* baddeleyite (ZrO2), F_{O}–N_{O}, charge -1, spin 1/2, on the O site with 4 Zr at a mean 2.21 Å and the O site with 3 Zr at a mean 2.09 Å, about C1 symmetry, nucleus: Zr with 7 O at 2.05 to 2.30 Å, 3.3 Å from the atom with the most spin: PBEsol on HSE06 geometries (remark: hardly checked against measurements for such a metal; the orbital term is left out, and may be large; the isotropic part lacks core polarization) axial ⁹¹Zr hyperfine coupling b (A∥ = a + 2b) -2.17 MHz